ZrGeSiN4 (space group I212121), neutral Li interstitial, 28-atom cell, from the pure elements
functional: PET-OMat-S (machine-learned potential)
formation enthalpy: 0.8 eV

FrPbBi (space group Imm2), (100) surface, 10.3 Å film
functional: HSE12
valence band maximum below the vacuum level: 3.5 eV

Au2Al (space group Cmc2_1)
functional: optPBE-vdW
near-Fermi-level density of states (DOS, window half-width ≈ 0.4 eV): 0.292 states/eV per atom

YbRu2Ge2 (space group I4/mmm)
functional: PBEsol+SOC
near-Fermi-level density of states (DOS, window half-width ≈ 0.4 eV): 0.552 states/eV per atom

Ba8Pd3Cu (space group R-3m), substitutional Li on the Pd site (Li_Pd), 1 in 6
functional: r²SCAN+D3(BJ)-ATM
near-Fermi-level density of states (DOS, window half-width ≈ 0.4 eV): 0.861 states/eV per atom

Au3Ag2In (space group Pmmn), (100) surface, 9.6 Å film
functional: HSE06
WF: 4.7 eV

La4BiAsSe2 (space group P2/m)
functional: HSE06
near-Fermi-level density of states (DOS, window half-width ≈ 0.4 eV): 0.348 states/eV per atom
Hill shear modulus: 37.83 GPa
Young's modulus (Voigt–Reuss–Hill average): 95.20 GPa
Poisson's ratio (Hill): 0.258

Mg2BiAsO6 (space group Cmcm), substitutional P on the O site (P_O) (3-fold site), 4.17% P
functional: HSE06
calculated gap between the highest occupied and lowest unoccupied levels: 1.957 eV
net spin magnetic moment per cell: 1 Bohr magnetons
largest single-site spin moment (m_max): 0.338 Bohr magnetons

InGa4P4As (space group R3m), neutral P-on-Ga antisite (site 4 of 4), 30-atom cell, from the pure elements
functional: AM05
remark: doubtful: it includes the strain energy of another functional's geometry
formation enthalpy: 2.6 eV

Ti2CGe (space group R-3m)
functional: HSE06
near-Fermi-level density of states (DOS, window half-width ≈ 0.4 eV): 0.422 states/eV per atom

Sc3Pd2Zn (space group P4/mmm), (110) surface, 7.0 Å film
functional: HSE06
remark: doubtful: it includes the strain energy of another functional's geometry
E_surf: 1.3 J m⁻²

Mg3YCu3, thin (0001)-oriented layer, about 9 Å thick (on the ordered crystal's own axes), with Zn for the outermost Mg
functional: r2SCAN
near-Fermi-level density of states (DOS, window half-width ≈ 0.2 eV): 0.409 states/eV per atom

Al4SbP3 (space group P-43m)
functional: HSE06
calculated bandgap: 1.2 eV

K2Sb2SeTe3 (space group P1)
functional: M06-HF
calculated widest DOS gap near the Fermi level EF: 6.052 eV
calculated gap between the highest occupied and lowest unoccupied levels: 6.052 eV

Sc2InAlN4 (space group Cmmm), Zn substituting for Al, 1 in 6
functional: PBEsol
calculated widest DOS gap near the Fermi level EF: 0.913 eV
calculated gap between the highest occupied and lowest unoccupied levels: 0.000 eV

PtInF6 (space group C2/m), 2D slab, 2 layers
functional: r²SCAN+rVV10
cleaving energy: 0.3 J m⁻²

MnAt2 (space group C2/m)
functional: HSE06
calculated widest DOS gap near the Fermi level EF: 2.766 eV
calculated gap between the highest occupied and lowest unoccupied levels: 2.766 eV
largest single-site spin moment (m_max): 4.703 Bohr magnetons

SrMg2WN4 (space group Pmn2_1), neutral N vacancy (V_N) (3-fold site), 32-atom cell
functional: r2SCAN
net spin magnetic moment per cell: 1 Bohr magnetons
largest single-site spin moment (m_max): 0.193 Bohr magnetons

NbRh (space group P2_1/m), (010) surface, 9.1 Å film
functional: optPBE-vdW
WF: 4.7 eV

HfFeRhAl, (110) film, about 9 Å thick, with Tl for the outermost Al
functional: HSE06
near-Fermi-level density of states (DOS, window half-width ≈ 0.2 eV): 0.261 states/eV per atom
electron spin polarization in an energy window around EF: 28.60 %
largest single-site spin moment (m_max): 2.543 Bohr magnetons

CaLa2AgAu5 (space group Amm2)
functional: PET-OMat-S (machine-learned potential)
enthalpy of formation: -0.7 eV atom⁻¹

C54-TiSi2, substitutional vanadium on the Si site, 1 in 24
functional: PBEsol
energy of substitution: 1.5 eV

SrRhGe2Si (space group I4mm), neutral Ge vacancy (V_Ge), 25-atom cell, from the pure elements
functional: HSE06
remark: doubtful: it includes the strain energy of another functional's geometry
formation enthalpy: 1.8 eV

Ag4GeSb3Te8 (space group R-3m), neutral Ag vacancy (V_Ag) (site 1 of 2), 32-atom cell
functional: HSE06
near-Fermi-level density of states (DOS, window half-width ≈ 0.4 eV): 0.274 states/eV per atom

FeSi2 (space group P4/mmm)
functional: MS-PBEl
near-Fermi-level density of states (DOS, window half-width ≈ 0.4 eV): 0.368 states/eV per atom

ZrSnTe4 (space group Cmc2_1), 2D slab, 1 layer
functional: r²SCAN+rVV10
EA: 4.0 eV

Na3Ag3Mn3Te5S (space group P31m), middle pair
functional: PBEsol+DMFT
remark: not the ground state
largest lasting magnetic moment of any d shell in the paramagnetic regime: 4.829 Bohr magnetons
highest instantaneous on-site magnetic moment of the d electrons: 4.847 Bohr magnetons

MgAl2Se4 (space group I-42m), substitutional Sb on the Se site (Sb_Se), 1 in 20
functional: PBEsol
calculated gap between the highest occupied and lowest unoccupied levels: 0.349 eV

InGaS2Se (space group Cmc2_1), 2D slab, 1 layer
functional: HSE06+D3
EA: 4.2 eV

Nb2MoCu (space group P4/mmm), substitutional Hf on the Mo site (Hf_Mo), 1 in 8
functional: PBEsol
near-Fermi-level density of states (DOS, window half-width ≈ 0.4 eV): 0.798 states/eV per atom

Y2ZnO4 (space group C2/m), substitutional Hf on the Y site (Hf_Y) (site 2 of 2), 1 in 8
functional: r²SCAN+D3(BJ)-ATM
net spin magnetic moment per cell: 1 Bohr magnetons
largest single-site spin moment (m_max): 0.055 Bohr magnetons

WCr (space group P4/nmm), (001) surface, 6.0 Å film
functional: PBEsol
WF: 4.4 eV